When a Zn atom (bonded to 4 O; to 3 O without the defect; 3.88 Å from the defect) at an O vacancy holding one H (charge +1; as H on metal; the missing O was bonded to 4 Zn; nearest metals Zn at 2.0 Å, Zn at 2.0 Å, Zn at 2.0 Å, Zn at 3.0 Å and Zn at 3.4 Å) in a-InGaZnO (In:Ga:Zn = 1:1:4) is calculated with DFT (r2SCAN) (remark: such values missed their lab check; a learned potential made the glass), the quadrupole coupling C_Q of ⁶⁷Zn is 34.0 MHz and the field-gradient asymmetry η is 0.86.
When a lithium atom occupying a zinc lattice site next to a fluorine atom occupying an oxygen lattice site in monoclinic InGaZnO4 (IGZO) in P2/m (Ga and Zn ordered in rows, charge +1, spin 1/2, on the O site with 3 In and 1 Zn at a mean 2.12 Å, about Cs symmetry, nucleus: O with 2 Ga at 1.97 Å and 1 Li at 2.13 Å, with the most spin) is calculated with hybrid DFT (HSE06), the principal ¹⁷O hyperfine value (smallest in size) is 70.5 MHz, the principal ¹⁷O hyperfine value (middle in size) is 72.4 MHz, the principal ¹⁷O hyperfine value (largest in size) is -300 MHz and the core-polarization part of the isotropic ¹⁷O hyperfine coupling is 106 MHz.